Calculated properties

When PdO (P63mc) is calculated with PBE, the density of states within about 0.2 eV of the Fermi level is 0.642 states/eV per atom and the mean Fermi velocity is 2.817 10⁵ m/s.

When MgCuZn2O4 (Pm) is calculated with PBEsol, the volume is 11.7 Å³ per atom.

We ran PBEsol+U on TiZr2HfO8 (P2, #3) (+2.25% [010]/[001] shear strain) (remark: doubtful) and found that its hole mass (harmonic mean over directions) is 2.901 m_e.

We ran PET-OMat-S (machine-learned potential) on Hg2La (P6/mmm, #191) and found that its lowest optical phonon at the zone centre (negative if imaginary) is 33.78 cm⁻¹.

When ZnMg3O4 (Pm-3m, #221) (external pressure of 15 GPa) is calculated with LDA, the calculated band gap is 2.89 eV.

We ran LDA on thortveitite-type In2Si2O7 (remark: doubtful: it includes the strain energy of another functional's geometry) and found that its formation energy is -2.59 eV per atom.

We ran EAM (force field) on Ni2Fe (I4/mmm, #139) and found that its lowest optical phonon at the zone centre (negative if imaginary) is 247.6 cm⁻¹.

When perovskite MnRbF3 (Pm-3m, #221) (+1.6% biaxial strain parallel to (001)) is calculated with PBE, the net magnetic moment is 0.00 μB per atom.